Calculated properties

We ran DFT-PBEsol on Ba2NiLi in R3m and found that its enthalpy of formation is 0.1 eV atom⁻¹.
When TaWCN in P-6m2 is calculated with DFT-PBEsol, the bulk resistivity at room temperature is 25 micro-ohm cm.
When Ba2Rh2Si in R-3m is calculated with DFT-PBEsol, the atomic volume is 29 Å³ per atom.
When Ga4N3As in P3m1 is calculated with DFT-PBEsol (remark: without LO-TO splitting), the highest-frequency Γ mode without LO–TO splitting is 628 1/cm.